First-principles data

| crystal | space group | system | functional | ΔEf [eV/atom] | observed |
|---|---|---|---|---|---|
| Cs2WCl6 (cesium hexachlorotungstate(IV)) | I4/mmm | - | r²SCAN+rVV10 | -1.78 | Cs2WCl6 (Fm-3m): formation enthalpy -1446 kJ/mol (298 K, combustion calorimetry) |
| LiGaH4 (lithium tetrahydrogallate) | I-42m | - | r²SCAN+rVV10 | -0.13 | - |
| Nb2RuH2 | I4/mmm | - | r2SCAN meta-GGA | -0.21 | - |
| Ta3Ga | Pm-3n | no spin | r2SCAN meta-GGA | -0.13 | - |
| YBi2O4Cl | P4/mmm | - | r2SCAN meta-GGA | -2.23 | - |
| Cs2Bi2Al2O7 | P-3m1 | - | HSE06 hybrid DFT | -2.06 | - |
| GeAsTe | P3m1 | - | r2SCAN meta-GGA | 0.02 | - |
| PdSbPo | P213 | - | r2SCAN meta-GGA | -0.29 | - |
| LiMnAs | P4/nmm | - | r²SCAN+rVV10 | -0.70 | - |
| CaSnP2S6 | Pc | - | r²SCAN+rVV10 | -0.84 | - |
| BaTl2H2 | P-3m1 | - | r2SCAN meta-GGA | -0.30 | - |
| Tl2PbInCl5 | C2 | - | optB86b-vdW | -1.10 | - |
| Hf3CdB4 | P-6m2 | - | r2SCAN meta-GGA | -0.80 | - |
| BaAu2S2 | I41/amd | - | r²SCAN+rVV10 | -1.07 | - |
| Tc (technetium) | P63/mmc | no spin | r2SCAN meta-GGA | 0.00 | - |
| LiPd2B | R-3m | - | r2SCAN meta-GGA | -0.24 | - |
| AgPbMgF7 | Pnma | - | r2SCAN meta-GGA | -2.44 | - |
| AuSn4 | P4/mcc | - | r²SCAN+rVV10 | 0.07 | AuSn4 (η, PtSn4 type, Aea2): formation enthalpy -39.5 kJ/mol |
| CaMgCd | Pnma | - | r2SCAN meta-GGA | -0.27 | - |
| Ca5HgBi3 | P63/mcm | - | r²SCAN+rVV10 | -0.95 | - |
| Th7In9 | Amm2 | - | r2SCAN meta-GGA | -0.41 | - |
| MoTe4Br | P-1 | - | rev-vdW-DF2 | -0.23 | - |
| LuMg2Ni | Fm-3m | - | DFT (PBEsol) | 0.11 | - |
| Ti2Zn2GaAl3 | Cmmm | - | r2SCAN meta-GGA | -0.43 | - |